DFT results

Calculations on neutral H_i in Y2PdGa7 [P4mm] (periodic cell with 30 atoms) with BEEF-vdW yield a DOS near EF (about ±0.4 eV) of 0.311 states/eV per atom.
With r²SCAN, we obtain for Hf_Ti in Ti6Rh7Al16 [Fm-3m] (sublattice concentration 1/6) a DOS near EF (about ±0.4 eV) of 0.524 states/eV per atom.